{"formula": "interstitial H in a-InGaZnO4 cooled at a rate of 270 K ps⁻¹", "xc": "HSE06 (relaxed in HSE06)", "remark": "a learned potential made the glass; not checked against measurements; the RPA puts such levels lower in energy; some of its traps are shallow in r2SCAN, and may ionise in a larger cell", "spread (1σ) of the +1/-1 defect transition level over sites [eV]": 0.22, "standard deviation among sites of the charge-state transition level (+1/-1), after any energetically downhill hop in either charge state [eV]": 0.21}
{"formula": "an O vacancy holding one H in amorphous In-Ga-Zn oxide (In:Ga:Zn = 1:3:2)", "xc": "DD-PBE0", "remark": "a learned potential made the glass; not checked against measurements; some of its traps are shallow in r2SCAN, and may ionise in a larger cell", "spread (1σ) of the +1/-1 defect transition level over sites [eV]": 0.34, "standard deviation among sites of the charge-state transition level (+1/-1), after any energetically downhill hop in either charge state [eV]": 0.29}
{"formula": "substitutional F on the O site in amorphous In-Zn-O (In:Zn = 2:1)", "xc": "r²SCAN", "remark": "a learned potential made the glass; not checked against measurements; only 8 of 16 sites gave a value; some sites trap no further electrons; some of its traps are shallow in r2SCAN, and may ionise in a larger cell", "spread (1σ) of the +1/-1 defect transition level over sites [eV]": 0.30}
{"formula": "an O vacancy holding two H in amorphous In-Ga-Zn oxide (In:Ga:Zn = 3:2:1)", "xc": "HISS", "remark": "a learned potential made the glass; not checked against measurements", "spread (1σ) of the +2/0 defect transition level over sites [eV]": 0.17, "standard deviation among sites of the charge-state transition level (+2/0), after any energetically downhill hop in either charge state [eV]": 0.21}
{"formula": "hydrogen interstitial (H_i) in a-In-Ga-Zn-O with In:Ga:Zn = 1:1:2", "xc": "HISS", "remark": "a learned potential made the glass; not checked against measurements; some of its traps are shallow in r2SCAN, and may ionise in a larger cell", "spread (1σ) of the +1/-1 defect transition level over sites [eV]": 0.25, "standard deviation among sites of the charge-state transition level (+1/-1), after any energetically downhill hop in either charge state [eV]": 0.25}
{"formula": "hydrogen interstitial (H_i) in a-In-Ga-Zn-O with In:Ga:Zn = 4:1:1", "xc": "HSE06 (relaxed in HSE06)", "remark": "a learned potential made the glass; not checked against measurements; the RPA puts such levels lower in energy", "site-to-site standard deviation of the charge transition level ε(+1/-1) with the -1 state restricted to the hydride [eV]": 0.14}
{"formula": "doubly H-occupied O vacancy in amorphous indium gallium oxide (In/Ga = 1/2)", "xc": "HSE06 (relaxed in HSE06)", "remark": "a learned potential made the glass; not checked against measurements; the RPA puts such levels lower in energy", "spread (1σ) of the +2/0 defect transition level over sites [eV]": 0.27, "standard deviation among sites of the charge-state transition level (+2/0), after any energetically downhill hop in either charge state [eV]": 0.23}